CoPtNi₂ in No. 10 by DFT-PBE => N(E) within ~0.2 eV of EF 1.364 states/eV per atom, ⟨vF⟩ 2.507 10⁵ m/s, spin polarisation near the Fermi level -72.45 %, largest local spin magnetic moment μ_spin 1.791 μ_B
Sr₃Nb₂HfO₉ in No. 164 by WC => atomic volume 13 Å³/atom
Ge3S2Se4 in P-3m1 by DFT (LDA) (remark: doubtful: it includes the strain energy of another functional's geometry) => formation enthalpy -0.2 eV atom⁻¹
ordered KCuSe₀.₅Te₀.₅ in No. 99 by DFT-HSE06 => calculated electronic band gap 1.5 eV
ordered Sc₀.₂Ga₀.₄Al₀.₄N in No. 160, at 2.5 GPa by SCAN => atomic volume 11 Å³/atom
TiMo in No. 221 by DFT-PBEsol => formation enthalpy 0.0 eV atom⁻¹
YScAlN3 in Imm2 by DFT-PBE => harmonic average of the effective mass of holes over crystal directions 0.419 m0
ordered Ge₀.₇₅Si₀.₂₅ in No. 156, +1.5% biaxial strain in the (0001) plane, other dimensions held by Tersoff (force field) => lowest Γ-point phonon frequency excluding acoustic modes (imaginary reported as negative) 72.61 cm-1
ordered Cd₀.₅Zn₀.₅Ga₂O₄ in No. 216 by DFT-PBE => me* 0.22 m0
K₂CoAlF₇ in No. 74 by DFT-r2SCAN => calculated E_CBM − E_VBM over the mesh k-points only (may exceed the true Eg, taken as 0 if below 0.1 eV) 1.98 eV
ordered GaTe₀.₅Se₀.₅ in No. 187, P-6m2 order with 5% unlike pairs by PET-MAD-S 1.6+D3(BJ) (machine-learned potential) => formation enthalpy -0.5 eV atom⁻¹
Pb₇S₄Se₃ in No. 166, R-3m order with 14% unlike pairs by DFT-PBEsol => total energy minus that of the R3̄m configuration in which 29% of pairs are unlike -0.008 meV per atom